{"compound": "scission of chemisorbed SiF into F and Si adatoms on Si-terminated CoSi2(111)", "method": "RPBE//rev-vdW-DF2", "remark": "not checked against measurements", "reaction energy with each species adsorbed separately [eV]": 0.49}